First-principles data

[r2SCAN] Sc5P4S (space group I4/m): volume = 18.6 Å³ per atom
[r²SCAN+rVV10] TlAcTe2 (space group R-3m): energy above hull = 23 meV/atom, cohesive energy = 4.13 eV/atom, density = 7.18 g/cm³, formation energy with spin-orbit coupling = -1.287 eV/atom
[r2SCAN] K5WO6 (space group C2/m): field gradient Vzz (W) = -1.27 ×10²¹ V/m², field gradient's asymmetry (W) = 0.35
[r2SCAN] DyTi2Ga4 (space group I4/mmm): net moment without 4f moments = 0.00 μB per formula unit
[r2SCAN] Sc2Zr3Sb3 (space group P63/mcm): nearest neighbours (Sc–Sc) = 2.89 Å, nearest neighbours (Zr–Sb) = 2.89 Å
[r2SCAN] ZrNiRhZn (space group F-43m): plasma frequency = 5.07 eV, rms Fermi velocity = 4.62 ×10⁵ m/s, resistivity times mean free path = 9.34 ×10⁻¹⁶ Ω m²
[r2SCAN] KBa3NbO6 (space group R-3c): distance to the next valence band = 0.00 eV
[r²SCAN with spin–orbit coupling] Ge2SiAs3 (space group C2/m): valence spin splitting = 0.00 meV, valence spin splitting coefficient α = 0.00 eV Å, conduction spin splitting = 0.00 meV, conduction spin splitting coefficient α = 0.00 eV Å